- W<sub>3</sub>S<sub>5</sub>Se, 2D sheet, +1.5% uniaxial strain along a shortest lattice vector: GLLB-SC mean electron effective mass 0.29 electron masses